Simulation summary

compound; case; method; shortest bond from the adsorbed In to the surface's N [Å]
H-covered AlN(000-1); reaction InCH3(g) → InCH3* (adsorption of a growth species), H on three top atoms in four, 1.00 nm² cell; r2SCAN+rVV10; 2.41